Calculated properties

crystal; case; functional; remark; result
plasma-free ALD of Ni metal on Ni(111) by successive pulses of NiCl₂, O₂ and NH₃; doses: 10 Pa for 2 s then 100 Pa for 10 s then 100 Pa for 10 s, with 5 s purges; a mean-field microkinetic model on RPBE//rev-vdW-DF2 (worse than guessing on published processes); "this model missed its lab check; growth may be false or begin too cold, as the functionals may put it too far downhill; saturation is unsure, as dense layers rebuild the surface; no growth of Ni, with solid NiO favoured"; "net GPC (Ni, 100 °C) 0.00 atoms/nm²; net GPC (Ni, 200 °C) 0.00 atoms/nm²"
thermal ALD of NiSi on Ni/Si-terminated NiSi(010) (axes b < a < c) from Ni(CH2CHCH2)2, then Si2Cl6, then H2; doses: 10 Pa for 2 s then 100 Pa for 10 s then 100 Pa for 10 s, with 5 s purges; a mean-field microkinetic model on RPBE//rev-vdW-DF2 (worse than guessing on published processes); "this model missed its lab check; growth from the precursor alone may be false; the precursor already loosens a ligand as it lands; the model has no sink for the precursor's carbon, so any that stays limits growth; saturation is unsure, as dense layers rebuild the surface; self-limited growth, off the film's composition, with solid C favoured; the precursor alone deposits more if its residues can form a compound"; "net GPC (Ni, 200 °C) 2.9 atoms/nm²; net GPC (Si, 200 °C) 0.00 atoms/nm²"